| Crystal | Case | Theory | Remark | Result |
|---|---|---|---|---|
| pristine In0.5Ga0.5As (110) facet | O atom (bonded to Ru, and to As and In of the surface) of intact adsorbed RuO4, areal coverage of 0.69 per square nanometer | r²SCAN ΔSCF on r²SCAN+rVV10 geometries | not checked against measurements; the alloy is an ordered stand-in; a bond of the surface opens | initial-state part of the O 1s shift (relative to O bonded to Ru in gaseous RuO4) -0.97 eV |
| Si4O5N2 on (001) silicon | O atom (bonded to 2 Si at 1.61 to 1.64 Å with an angle of 147°; 2.4 Å from the defect's centre; 0.6 Å into the amorphous Si4O5N2 from the interface) at a regular Si-Si bond with added F (charge 0; spin moment 1 μB; 0.9 Å into the Si from the interface) in a stack | PBEsol ΔSCF on HSE06 geometries | atoms' shifts narrowly missed their lab check; one small model of the interface; a bond of the stack has broken | initial-state part of the O 1s shift (relative to the same atom without the defect) -0.16 eV; final-state (screening) part of the O 1s shift (relative to the same atom without the defect) 0.13 eV |
| OH-terminated m-ZrO2(-111) (4.5 bridging OH nm⁻²) | surface O atom (bonded to H and Zr, and to Cl of the adsorbate; 0.9 Å above the adsorbate-free surface's top heavy atom) beside intact adsorbed Cl2, areal coverage of 0.75 per square nanometer | r²SCAN ΔSCF on r²SCAN+rVV10 geometries | its lab check passed, but had no case like this; at best metastable, as a reacted form is lower; a bond of the surface opens | initial-state part of the O 1s shift (relative to the substrate's own line) 1.66 eV |
| bare Ir(111) surface | O atom (bonded to C and Ir; one of 3 alike) of intact adsorbed Ir(acac)3, areal coverage of 0.63 per square nanometer | r²SCAN ΔSCF on r²SCAN+rVV10 geometries | not checked against measurements | initial-state part of the O 1s shift (relative to O bonded to C and Ir in gaseous Ir(acac)3, after adding the adsorbate-free surface's work function) 2.13 eV |